DFT results

Li<sub>2</sub>SSeSiTe<sub>2</sub>Zn in P1, no. 1 was studied in PET-MAD-S 1.6+D3(BJ) (machine-learned potential), where its B<sub>0</sub> equals 40 GPa.
tantalum disilicide (TaSi<sub>2</sub>) in P3<sub>2</sub>12, no. 153 was studied in DFT (PBEsol), where its electronic density of states near the Fermi level (within about 0.4 eV) equals 0.307 states/eV per atom.
A neutral N vacancy in Ti5Mo3C2N2 in C2 (36-atom cell) was studied in BEEF-vdW, where its electronic density of states near the Fermi level (within about 0.4 eV) equals 0.689 states/eV per atom.
Within HSEsol, substitutional vanadium on the antimony site in Sb<sub>2</sub>SnTe<sub>4</sub> in R-3m, no. 166 (1 in every 8 substituted) (remark: doubtful) is found to have a net μ<sub>spin</sub> per cell of 2.003 μ_B.